Computed values

We ran r²SCAN on Li5PS in P4/mmm (+0.8% uniaxial strain along [001]) and found that its cell volume per atom is 14.2 Å3/atom.
We ran PBEsol on BiAlCdTe in R3m, #160 and found that its cell volume per atom is 33.0 Å3/atom.